Simulation summary

Na3AgAu2C6 [C2/m]
functional: hybrid DFT (HSE06)
D_calc: 4.727 g/cc
average nearest-neighbor distance: 1.802 angstrom
unit-cell edge length a: 11.79 angstrom
length of lattice vector b: 5.354 angstrom
unit-cell edge length c: 7.499 angstrom
β (conventional cell): 107.4 deg

PdPtSn2S8 [P-1]
functional: r2SCAN+D3(BJ)
D_calc: 5.328 g/cc
average nearest-neighbor distance: 2.420 angstrom
unit-cell edge length a: 5.930 angstrom
length of lattice vector b: 7.171 angstrom
unit-cell edge length c: 7.171 angstrom
mean interatomic distance between palladium and its 6 nearest neighbouring atoms: 2.406 angstrom